compound & system & theory & remark & result \\
\hline
adsorbate-free hexagonal-phase La2O3(0001) & ordered monolayer of the carboxylic acid C5H10O2 (R-COOH → RCOO* + H*, R = butyl, H* on a surface anion), 4.99 molecules per nm², 2 per cell & rev-vdW-DF2 & includes a rearrangement of the surface & no. of gauche bonds in tails 0 per cell; mean number of surface anchoring bonds 4 per molecule; average O–La bond length (molecule–surface) 2.70 Å \\
clean (10-10) facet of AlN & ordered monolayer of the phosphonic acid C11H25O4P (R-PO(OH)2 → RPO3H* + H*, R = 11-hydroxyundecyl, H* on a surface anion), 4.32 molecules per nm², 2 per cell & rev-vdW-DF2 & protons moved, so the layer isn't quite the equation's product; the molecules pull a cation off the surface, and may etch it & no. of gauche bonds in tails 0 per cell; mean number of surface anchoring bonds 2.5 per molecule; average O–Al bond length (molecule–surface) 1.78 Å \\
bare Cu(110) surface & ordered monolayer of the phosphonic acid C8H19O3P (R-PO(OH)2 → RPO3H* + ½ H2, R = octyl), 3.19 molecules per nm², 2 per cell & rev-vdW-DF2 & - & no. of gauche bonds in tails 0 per cell; mean number of surface anchoring bonds 3 per molecule; average O–Cu bond length (molecule–surface) 2.07 Å \\
pristine (001) surface of β-Mo2N & ordered monolayer of the amine C18H39N (R-NH2 → RNH2*, R = octadecyl), 5.54 molecules per nm², 1 per cell & rev-vdW-DF2 & r2SCAN+rVV10's magnetism here may be an artefact & no. of gauche bonds in tails 0 per cell; mean number of surface anchoring bonds 1 per molecule; distance from the adsorbed molecule's N to the surface Mo it is bonded to 2.30 Å \\
bare Ta(110) & ordered monolayer of the amine C8H19N (R-NH2 → RNH2*, R = octyl), 5.21 molecules per nm², 2 per cell & rev-vdW-DF2 & - & no. of gauche bonds in tails 0 per cell; mean number of surface anchoring bonds 1 per molecule; average N–Ta bond length (molecule–surface) 2.35 Å \\
bare Nb(110) surface & ordered monolayer of the phosphonic acid C8H19O3P (R-PO(OH)2 → RPO3H* + ½ H2, R = octyl), 5.21 molecules per nm², 2 per cell & rev-vdW-DF2 & - & no. of gauche bonds in tails 0 per cell; mean number of surface anchoring bonds 3.5 per molecule; average O–Nb bond length (molecule–surface) 2.34 Å \\
bare Ru(10-10) surface & ordered monolayer of the amine C4H11N (R-NH2 → RNH2*, R = butyl), 3.49 molecules per nm², 2 per cell & rev-vdW-DF2 & - & no. of gauche bonds in tails 0 per cell; mean number of surface anchoring bonds 1 per molecule; average N–Ru bond length (molecule–surface) 2.21 Å \\
bare TiO2(110) in the rutile structure & ordered monolayer of the thiol C6H5F9S (R-SH → RS* + H*, R = 1H,1H,2H,2H-perfluorohexyl, H* on a surface anion), 2.09 molecules per nm², 2 per cell & rev-vdW-DF2 & sensitive to the slab's thickness & no. of gauche bonds in tails 0 per cell; mean number of surface anchoring bonds 1 per molecule; average S–Ti bond length (molecule–surface) 2.38 Å \\
bare Co(0001) & ordered monolayer of the carboxylic acid C13H23F3O2 (R-COOH → RCOO* + ½ H2, R = 12,12,12-trifluorododecyl), 3.17 molecules per nm², 1 per cell & rev-vdW-DF2 & - & no. of gauche bonds in tails 0 per cell; mean number of surface anchoring bonds 2 per molecule; average O–Co bond length (molecule–surface) 1.98 Å \\